Formula & System & Method & d_min(C_ads-Ru_surf) [Å] \\
\hline
CF2/Ru(0001), clean surface & adsorbed without dissociation, 0.99/nm² & vdW-DF2 & 2.11 \\